Calculated properties

Formula  System  Functional  Remark  Result
H3PO4 attack on a Si(OH)2F-OSiH3 cluster representing SiO2 with Si–O bond rupture in aqueous medium  6 further explicit waters, etchant at 1 mol/L, associative path  ωB97M-V/SMD//B3LYP-D4  this method missed its lab check  ΔG‡ component at 25 °C from the electronic energy in vacuum -22.6 kJ mol⁻¹; ΔΔG‡_solv (continuum model, 25 °C) 9.6 kJ mol⁻¹; ΔZPE term of the free-energy barrier ΔG‡ at 25 °C 13.6 kJ mol⁻¹; thermal enthalpy term in the activation free energy at 25 °C -4.5 kJ mol⁻¹; −TΔS contribution to ΔG‡ at 25 °C 66.9 kJ mol⁻¹
α-quartz SiO2(10-10) surface with vicinal silanols at 7.6 per square nanometre  Si atom (in C5H16NSi, which has no bond to the surface; bonded to N and 3 C) of reacted SiMe3(NMe2) (turned into C5H16NSi (with H from the slab, with no bond to the surface)), coverage 0.76 per nm²  HSE06 ΔSCF on r2SCAN+rVV10 geometries  not checked against measurements; other products may be lower  Si 2p3/2 core-level shift relative to Si bonded to N and 3 C in gas-phase SiMe3(NMe2) 1.46 eV
amorphous indium gallium zinc oxide with an atomic ratio of In:Ga:Zn = 3:2:1  In atom (bonded to 6 O; 3.78 Å from the defect) at an O vacancy holding one H (charge -1; as H on metal; the missing O was bonded to 1 In, 1 Ga and 1 Zn; nearest metals In at 1.7 Å, Ga at 1.8 Å, Ga at 2.7 Å, Ga at 3.1 Å and In at 3.7 Å)  DFT (r2SCAN)  not checked against measurements; a learned potential made the glass; metals trap two of the electrons, and in HSE06 such forms are almost never as stable as charge +1; includes a lasting rearrangement of the glass; without the cell's charged background, about 0.2 eV higher per unit of positive charge; with the core hole its sign may differ  initial-state In 1s core-level binding energy shift relative to the In average in the defect-free film -0.05 eV; In 1s binding energy shift in the initial-state approximation, relative to the same atom without the defect -0.08 eV
amorphous indium gallium zinc oxide with an atomic ratio of In:Ga:Zn = 2:3:1  O atom (bonded to 2 In and 2 Ga at 1.86 to 2.29 Å), defect-free, quenched sample 7  LAK on r2SCAN geometries  such values missed their lab check; a learned potential made the glass  ¹⁷O quadrupole coupling constant (C_Q) 3.24 MHz
fluorinated monoclinic HfO2(-111) surface (18.3 F/nm²)  C atom (bonded to 3 H and C; 1.4 Å above the adsorbate-free surface's top heavy atom) of intact adsorbed ZnEt2, coverage 0.76 per nm²  PBEsol ΔSCF on r2SCAN+rVV10 geometries  its lab check passed, but had no case like this; the surface is metastable, as it has a lower form; a bond of the surface opens  BE(C 1s) relative to E_vac of the surface prior to adsorption (single-line experimental calibration) 290.24 eV
Ni-for-Al substitution at the coincidence-type interphase boundary between (111)-oriented Al3Sc and (0001)-oriented Ti  one solute atom per 0.87 nm², matched at 1:4 surface cells, rotated by 0°, Ti strained by -1.6% and -1.6%  RPBE  not checked against measurements; an idealized interface, with no sites tried inside the Ti  impurity segregation energy at the most favourable site with respect to a substitutional lattice site in bulk Al3Sc (negative = exothermic) 0.31 eV
gaseous Al(GeH3)Cl2  name: dichloro(germyl)aluminium  G0W0@ωB97X-D3(BJ)//ωB97X-D3(BJ)  not checked against measurements  ionization energy of occupied level 2, counted from the highest, degenerate levels grouped 11.9 eV; ionization energy of occupied level 3, counted from the highest, degenerate levels grouped 12.2 eV; ionization energy of occupied level 4, counted from the highest, degenerate levels grouped 12.5 eV; ionization energy of occupied level 5, counted from the highest, degenerate levels grouped 12.6 eV; ionization energy of occupied level 6, counted from the highest, degenerate levels grouped 12.8 eV; ionization energy of occupied level 7, counted from the highest, degenerate levels grouped 12.8 eV
elementary step acac* → CH3CCHC(CH3)O* + O* on CoSi2(110) terminated by both Co and Si  acac: acetylacetonate  harmonic transition-state theory on r2SCAN+rVV10//rev-vdW-DF2  the same calculation in rev-vdW-DF2 missed its lab check on barriers  200 °C forward rate constant, log10(k/s⁻¹) 7.5; 300 °C forward rate constant, log10(k/s⁻¹) 8.5; 400 °C forward rate constant, log10(k/s⁻¹) 9.2; common logarithm of the rate constant of the back reaction in s⁻¹ per site, at 300 °C and unit coverages -4.3
Ni(tmeda)Cl2(ads) + Al(CH3)3(ads) → Ni(tmeda)Cl(ads) + Al(CH3)3Cl(ads) on NiAl(100) with Al termination  tmeda: tetramethylethylenediamine  RPBE//rev-vdW-DF2  this method puts whole depositions too far uphill; a bond is so stretched that an adsorbate may be little more than its pieces  reaction energy for separately adsorbed reactants and products -0.09 eV
amorphous indium gallium zinc oxide with an atomic ratio of In:Ga:Zn = 10:1:1  O atom (bonded to 4 In; 2.74 Å from the defect) at an O vacancy (charge 0; the missing O was bonded to 4 In; nearest metals In at 1.4 Å, In at 2.1 Å, In at 2.2 Å, In at 2.5 Å and In at 3.8 Å)  HSE06 on r2SCAN geometries  such values missed their lab check; a learned potential made the glass; it may ionize in a larger cell  ¹⁷O quadrupole coupling constant (C_Q) 1.06 MHz
bare Ge(111), with adatoms and rest atoms (2×2)  recoil ejection of Ge from the surface, kick along the outward normal to the Ge atom, which has 4 Ge-Ge bonds to the surface and is outermost, 1.66 nm² cell at 0 K  DFT (r2SCAN)  -  average Ge–Ge bond distance to the substrate before the kick 2.63 Å
substitutional Sc at a lattice site 1.9 Å below the ferromagnetic Co(0001) surface  -  r2SCAN+rVV10 on rescaled rev-vdW-DF2 geometries  the same calculation in rev-vdW-DF2 missed its lab check on pure metals  Sc-on-Co substitutional formation energy E_form with chemical potentials from the elemental solids (Co ferromagnetic) 0.48 eV; segregation energy relative to the equivalent site 4.0 Å below the surface (negative if this site is favored) -0.07 eV
cleavage of CH3Cl* into CH3* and Cl* on Al/Cu-terminated η2-CuAl(001) (setting with b shortest and a longest)  -  RPBE//rev-vdW-DF2  -  Ea from the adsorbed reactant 0.59 eV; apparent activation energy relative to the gas-phase reactant 0.60 eV
H2O2* → 2 OH* on Cl-precovered Rh(111) (6.0 Cl/nm²)  1.01 nm² cell  rev-vdW-DF2  the saddle has no imaginary mode on a rigid slab; the saddle is mainly another motion than the bond's breaking  O···O distance in the TS, breaking bond 1.48 Å; net Bader charge of the adsorbate at the transition state 0.04 e; ΔZPE‡ (forward) 0.02 eV
tetragonal SrTiO3  silver-for-titanium substitution, net spin 1 μB at charge 0 and 2 μB at charge -1  DD-r2SCAN  one charge is never the lowest (negative U); depends on the cell's size; may include a distortion of the host itself  (-/0) level relative to the valence band maximum 1.07 eV; (-/0) level's depth below the conduction band minimum 2.68 eV
C-doped BP (F-43m, 6.7×10²⁰ cm⁻³, 1.56% of B sites substituted)  periodic array of neutral dopants, at the undoped r2SCAN lattice, no spin-orbit coupling  TASK on r2SCAN geometries  the same calculation in HSE06 missed its lab check  calculated shift in band-gap energy when the undoped host is given as many electrons, balanced by a uniform positive background charge -0.010 eV; optical effective mass m*_opt of the dopant-free host with as many extra electrons and a uniform neutralizing background 0.352 mₑ; unscreened ħω_p (undoped host, same electron count, jellium background) 1.62 eV
bare Pt(111)  O atom (in C3NiO3; bonded to C; O-C 1.13 Å) of the adsorbed product of the step Ni(CO)4 → Ni(CO)3* + CO*, coverage 0.94 per nm²  r2SCAN on r2SCAN+rVV10 geometries  the program warned about the relaxation's electronic state; the product may have lower forms; a charge-transfer final state, so the main line may lie higher  Bader atomic charge q(O) in the core-hole final state, hole charge counted -0.70 e; Bader electrons gained by the adsorbate upon core-hole creation (overestimates the charge transfer) 0.90
rearranged bare C54-TiSi2(001) carrying 11.5 adsorbed F per nm²  1.57 nm² cell  r2SCAN+rVV10  a rebuilt layer, which a real surface needn't reach  Q_Bader (mean, before modification) of surface Ti that ends up bonded to 1 added F 1.24 e; average Bader charge on surface Ti atoms with 1 added F, after surface modification 1.35 e; average length of intact back bonds to Si and Ti before modification, for surface Ti that bonds to 1 added F 2.682 Å; avg. length of intact Ti–Si/Ti–Ti back bonds, after modification, surface Ti with 1 added F 2.702 Å
baddeleyite (ZrO2)  arsenic-for-zirconium substitution, charge -1, no free-carrier scattering, 1e20 defects/cm³, axes a < b < c  HSE06 (partly with r2SCAN force constants) + T-matrix and Boltzmann transport  the same calculation in r2SCAN missed its lab check on dopants that give free carriers; the defect's scattering is probably a little low; the host's anharmonic force constants fit less well than usual  κL along b at room temperature 10.6 W/(m K)
a-GaZnO (Ga:Zn = 5:1)  O atom (neighbours Ga at 1.80 Å (which has 4 O), Ga at 1.80 Å (4 O); 2.58 Å from the defect) at an O vacancy with one H 2.9 Å away (charge -1; as H on metal; the missing O was bonded to 3 Ga; the metals nearest to the vacant site are Ga at 1.5 Å, Ga at 1.6 Å, Ga at 2.1 Å, Ga at 3.1 Å and Ga at 3.5 Å)  HSE06 on r2SCAN geometries  such values missed their lab check; a learned potential made the glass; metals trap two of the electrons  ¹⁷O quadrupole coupling constant (C_Q) -7.00 MHz; electric field gradient asymmetry parameter 0.10
interstitial Ni in amorphous MgAl2O4  charge +2, mean over cells' lowest sites  DFT (r2SCAN)  a learned potential made the glass  q_Bader(Ni) 1.24 e; total spin moment M_tot 2 Bohr magnetons
gaseous CFCl  name: chlorofluoromethylene  binary-encounter-Bethe (BEB) theory on G0W0 levels//ωB97X-D3(BJ)  this method missed its lab check  total electron-impact ionization cross section at the peak 6.01 Å²
gas-phase dissociation ZrCl3(hmds)⁺ → ZrCl3 + hmds⁺ (rearranged)  hmds: bis(trimethylsilyl)amido  ωB97M-V//ωB97X-D3(BJ)  not checked against measurements  0 K dissociation energy 1.42 eV
bare Pd(111) surface  reacted W(CO)6 (split into C5O5W (on Pd) and CO (on Pd)), coverage 0.95 per nm²  r2SCAN on r2SCAN+rVV10 geometries  other products may be lower  work function Φ of the adsorbate/substrate system 5.71 eV